Computed values

Formula & Case & Functional & Remark & Thermochemical threshold at 0 K [eV] \\
\hline
gas-phase dissociative ionization e⁻ + Ir(hfac)(C2H4)2 → Ir(hfac)(C2H4) + C2H4⁺ + 2 e⁻ & hfac: hexafluoroacetylacetonato & r2SCAN-D4//ωB97X-D3(BJ) & not checked against measurements & 12.64 \\
gas-phase dissociative electron attachment e⁻ + SiCl3(dmae) → SiCl2(dmae) + Cl⁻ & dmae: 2-dimethylaminoethoxo & PBE0-D3(BJ)//ωB97X-D3(BJ) & not checked against measurements & 0.86 \\